First-principles data

formula  space group  system  method  remark  substitution energy [eV]
TiSi2-type RuAl2  -  Be_Al, 1 in 32  BEEF-vdW  doubtful: it includes the strain energy of another functional's geometry  1.0
Y4Sb3Bi  Pm-3m, no. 221  Se_Bi, 1 in 4  PBEsol  doubtful  -2.0
Ta15W  Pm-3m  Zr substituting for Ta (site 1 of 4), 1 in 30  OFR2  doubtful: it includes the strain energy of another functional's geometry  0.4
In5Ga2AsSb6  Cm, no. 8  Pb_Ga (next to 1 As and 3 Sb), 1 in 6  r2SCAN+rVV10  doubtful  0.8
Ga3AlP4  C2221, no. 20  Zn_Ga (site 1 of 2), 1 in 12  HSE06  doubtful: it includes the strain energy of another functional's geometry  1.5
D022 TaPd3  -  In_Pd (site 1 of 2), 1 in 27  r2SCAN+SOC  doubtful: it includes the strain energy of another functional's geometry  0.7
copper aluminate (CuAl2O4)  I41/amd, no. 141  Se_Cu, 1 in 4  r2SCAN  -  3.0
BaAuZnIn  R3m  Cd substituting for In, 1 in 8  PBEsol  -  0.2
In5AlP5Sb  P3m1, no. 156  S_P (site 2 of 5), 1 in 15  LDA  doubtful: it includes the strain energy of another functional's geometry  0.0
Y3ZrRh4  P4/mmm, no. 123  Hf_Y (14-fold site), 1 in 12  r2SCAN  -  0.1
Ag2CdSnS4  I-42m, no. 121  P_S, 1 in 16  r2SCAN+D3(BJ)  -  1.7
Ca2PdAl3  R-3m, no. 166  In_Al, 1 in 12  PET-OMat-S (machine-learned potential)  -  0.1
In3Al3PAs5  P1, no. 1  N_P, 1 in 4  r2SCAN  -  0.9
A15 V3Co  -  Pt_Co, 1 in 8  MACE-MPA-0 (machine-learned potential)  -  -0.9
alpha′-Ag3In  Pm-3m, no. 221  Ru_Ag, 1 in 24  optB86b-vdW  doubtful: it includes the strain energy of another functional's geometry  1.0
Y2Pt3PdGe4  C222, no. 21  Ag_Pt (4-fold site), 1 in 9  optPBE-vdW  doubtful: it includes the strain energy of another functional's geometry  1.3
trirutile-type magnesium tantalate  -  Ru_Ta, 1 in 8  r2SCAN+D3(BJ)-ATM  doubtful: it includes the strain energy of another functional's geometry  7.6
TaCo2Al  Fm-3m  Bi substituting for Ta, 1 in 8  LDA  doubtful: it includes the strain energy of another functional's geometry  2.6
tetradymite-type Bi2Se2Te  -  Pt_Bi, 1 in 14  LDA  doubtful: it includes the strain energy of another functional's geometry  0.8
D88 Zr5Si3  -  Li_Si, 1 in 12  r2SCAN  -  3.5
Ca2Rh4NiB4  Fmmm, no. 69  Au_Rh (site 1 of 2), 1 in 12  LDA  doubtful: it includes the strain energy of another functional's geometry  1.7
HfCoNiSi3  R3m, no. 160  Pt_Ni, 1 in 4  r2SCAN+rVV10  -  -0.6
Ta3W5  Im-3m, no. 229  Zr_Ta, 1 in 12  PBEsol  -  0.8
La2Pt3Zn2  P21/m  Ga substituting for Zn, 1 in 8  PBEsol  -  -0.4
CuInSSe  I212121  Pb substituting for Cu, 1 in 8  r2SCAN+SOC  doubtful: it includes the strain energy of another functional's geometry  1.7
SrAu2Ga2  Cmme, no. 67  Hg_Ga (5-fold site), 1 in 12  GAM  doubtful: it includes the strain energy of another functional's geometry  0.8
Cd2In3AlO8  R-3m  Pb substituting for In, 1 in 6  PBEsol  -  2.3
Mg2CdS2Se  Cmc21, no. 36  Au_Mg, 1 in 12  r2SCAN  -  4.4
B20 PdAl  -  Ge_Pd, 1 in 16  PBEsol  doubtful  2.4
WPd3Cu2  P4/mmm, no. 123  vanadium-on-tungsten substitution, 1 in 4  r2SCAN  -  -0.5
LaY2In3  P4/mmm, no. 123  Ge_In (14-fold site), 1 in 12  r2SCAN  -  0.2
PbSnS2  R-3m, no. 166  In_Sn, 1 in 7  optB88-vdW  -  0.3